First-principles data

1. cleavage of the Hf–O bond by aqueous F⁻ in the Hf(OH)₃-OHf(OH)₃ cluster model of HfO₂, 1 further explicit water, etchant at 1 mol/L, a path on which the metal first binds the new group: ωB97M-V/C-PCM//B3LYP-D4 (remark: this method missed its lab check; the metal has fewer neighbors than in many solids, so may react far more easily than its film; the metal may hold too few waters; with so few waters the separated reactants lie too high, so the etchant seems too reactive; ωB97M-V's barriers on metals are below measured ones; forms with a further bridge, which can be much lower, were left out) Gibbs free energy barrier at 25 °C (largest rise from the reactants or any preceding minimum) 78.5 kJ/mol, log10 of the per-bond transition state theory rate in s⁻¹ at 25 °C in 1 M etchant -1.0
2. the aqueous oxidation of the Ge-Si bond of Ge(SiH3)2F-SiH3 (a cluster model of SiGe) by peracetic acid, 3 further explicit waters, etchant at 1 mol/L, multistep oxidation: PBE0-D3(BJ)/SMD//B3LYP-D4 (remark: this method missed its lab check; ωB97M-V's barriers for Ge and SiGe are far above those from measured etch rates) Gibbs free energy barrier at 25 °C (largest rise from the reactants or any preceding minimum) 72.5 kJ/mol, log10 of the per-bond transition state theory rate in s⁻¹ at 25 °C in 1 M etchant 0.1